Computed values

Calculations on a 2D sheet of ZrS2I2 (space group P-1, triclinic) (1L) with rVV10 yield a conduction band minimum below the vacuum level of 4.70 eV. With r²SCAN, we obtain for CaAg2Se2 (space group P-3m1) a CBM effective mass of 0.14 m_0.